First-principles data

monoclinic BiCuO2 (P21/m, no. 11) | GW (G0W0 from r2SCAN) | theoretical band-gap energy 1.77 eV
tetragonal Ti2Ni2GaSb (I-42d, no. 122) | GW (G0W0 from r2SCAN) | theoretical band-gap energy 0.70 eV
orthorhombic TlCe2S6 (Immm, no. 71) | HSE | theoretical band-gap energy 0.94 eV
cubic Cs2NaPuCl6 (Fm-3m, no. 225) | HSE | theoretical band-gap energy 3.71 eV
triclinic MnOF2 (P-1, no. 2) | HSE | theoretical band-gap energy 3.70 eV
monoclinic Ba3Sr2Ti5O15 (C2/m, no. 12), based on the r2SCAN crystal structure | evGW0 | theoretical band-gap energy 3.61 eV; vs experiment: Ba0.6Sr0.4TiO3 (alloy, Pm-3m): optical gap = 3.1 eV (ceramic, UV-vis absorption)
CsCoUS3 (Cmcm) | r2SCAN+rVV10 | theoretical band-gap energy 0.00 eV
Ba2Cu2O3 (C2/m) | GW (G0W0 from r2SCAN) | theoretical band-gap energy 3.70 eV